Task: estimate the TM result for the (100) surface plane of TlSe-type In<sub>0.5</sub>Ga<sub>0.5</sub>Se (film 8.1 angstroms in thickness) (remark: doubtful: it includes the strain energy of another functional's geometry).
Answer: surface energy γ 0.2 J/m2

Q: What does EV93 give for Mg substituting for Au in K5AuO2Te in P4/mmm (1 in 4)?
A: The theoretical widest gap in the density of states around E<sub>F</sub> is 0.581 eV and the theoretical gap between the highest occupied and lowest unoccupied levels is 0.329 eV.

Task: estimate the mTASK result for Te<sub>Bi</sub><sup>0</sup> in a sheet of SiBiTe<sub>3</sub> (periodic cell with 30 atoms).
Answer: theoretical widest gap in the density of states around E<sub>F</sub> 1.394 eV and theoretical gap between the highest occupied and lowest unoccupied levels 0.000 eV

Q: What does r2SCAN+D3(BJ) give for a free-standing 2D crystal of PtTeSe<sub>4</sub> in P-1 (layer number N = 1)?
A: The formation energy is -0.1 eV per atom.

Q: What does r2SCAN+rVV10 give for Nb<sub>W</sub> in B2 W<sub>0.5</sub>Mo<sub>0.5</sub> in Pm-3m (doped with 12.5% niobium)?
A: The electronic density of states near the Fermi level (within about 0.4 eV) is 0.474 states/eV per atom.

Q: What does DD-r2SCANH give for Ge<sub>Se</sub><sup>0</sup> (site 3 of 5) in ordered GeS<sub>0.125</sub>Se<sub>0.875</sub> in Cm (periodic cell with 32 atoms)?
A: The theoretical widest gap in the density of states around E<sub>F</sub> is 0.533 eV and the theoretical gap between the highest occupied and lowest unoccupied levels is 0.533 eV.

Task: estimate the PBEsol result for ScTiCu<sub>4</sub>In<sub>2</sub> in P4/mmm.
Answer: average volume per atom 16 Å³ per atom

Q: What does OFR2 give for Ag<sub>Ir</sub><sup>0</sup> in MgIrAgIn in F-43m (periodic cell with 32 atoms)?
A: The electronic density of states near the Fermi level (within about 0.4 eV) is 0.377 states/eV per atom.

Task: estimate the PBEsol result for the (101) surface plane of Sc<sub>4</sub>HfPd<sub>5</sub> in P4/mmm (film 12.8 angstroms in thickness).
Answer: surface energy γ 1.8 J/m2

Task: estimate the r2SCAN result for Fe<sub>Ir</sub> in V<sub>6</sub>IrNi in Pm-3 (1 of 4 replaced).
Answer: a 4.682 Å, mean dopant–neighbour distance over the 12 closest atoms 2.581 Å and lattice volume change on a per-atom basis -1.182 %

Task: estimate the HSEsol result for Al substituting for Zn in SrAgZnSi2 in I-4m2 (1 in 5).
Answer: electronic density of states near the Fermi level (within about 0.4 eV) 0.183 states/eV per atom

Task: estimate the rVV10 result for a free-standing 2D crystal of ordered PtS<sub>1.5</sub>Se<sub>0.5</sub> in Cm (2-layer).
Answer: theoretical E<sub>g</sub> 0.7 eV

Q: What does HSE06 give for P<sub>O</sub> (2-fold site) in NaBiHf<sub>2</sub>O<sub>6</sub> in R3 (1 of 18 replaced) (remark: doubtful)?
A: The theoretical widest gap in the density of states around E<sub>F</sub> is 1.039 eV, the theoretical gap between the highest occupied and lowest unoccupied levels is 0.539 eV and the maximum local spin moment is 0.566 μB.

Task: estimate the HSE06+D3(BJ) result for Ti3TaS2Te5Se in Pm.
Answer: electronic density of states near the Fermi level (within about 0.4 eV) 0.387 states/eV per atom

Q: What does SevenNet-0 (machine-learned potential) give for ZrPd2Ag in P4/mmm?
A: The formation energy is -0.5 eV per atom.

Q: What does SG4 give for the (111) surface of La6NiSn2 in Fm-3m (17.6 Å film)?
A: The theoretical E<sub>g</sub> is 0.0 eV.

Task: estimate the PBEsol+DMFT result for Mo<sub>Ge</sub> (5-fold site) in tetragonal Ru<sub>2</sub>Ge<sub>3</sub> (doped with 8.33% molybdenum).
Answer: largest persistent d-electron local moment in the paramagnet 0.769 μB and max. instantaneous d moment 1.905 μB

Q: What does r2SCAN give for V<sub>Ga</sub><sup>0</sup> (next to 4 Sb) in Ga<sub>3</sub>Al<sub>4</sub>P<sub>3</sub>Sb<sub>4</sub> in Cm (42-atom cell, chemical potentials of the pure elements) (remark: doubtful: it includes the strain energy of another functional's geometry)?
A: The formation energy is 2.4 eV.

Q: What does HISS give for Sr<sub>Ba</sub> in Ba<sub>2</sub>AuSb in P4/mmm (doped with 6.25% strontium)?
A: The electronic density of states near the Fermi level (within about 0.4 eV) is 0.256 states/eV per atom.

Task: estimate the r2SCAN result for the (11-20) surface of hcp Au in P63/mmc (8.6 Å film) (remark: doubtful).
Answer: electronic density of states near the Fermi level (within about 0.2 eV) 0.214 states/eV per atom

Q: What does vdW-DF3-opt2 give for the (100) surface plane of RbCaSb in P4/nmm (film 13.3 angstroms in thickness) (remark: doubtful: it includes the strain energy of another functional's geometry)?
A: The surface energy γ is 0.5 J/m2.

Task: estimate the HSE06 result for the (110) surface plane of Mn<sub>2</sub>IrAl in F-43m (film 6.2 angstroms in thickness) (remark: doubtful: it includes the strain energy of another functional's geometry).
Answer: surface energy γ 1.7 J/m2

Q: What does HISS give for the (0001) surface of ScTi3In3 in P63/m (7.0 Å film)?
A: The work function is 4.3 eV.

Q: What does HSE12 give for Sc<sub>3</sub>RhGaAl<sub>2</sub>Ge<sub>2</sub> in Amm2?
A: The electronic density of states near the Fermi level (within about 0.4 eV) is 0.224 states/eV per atom.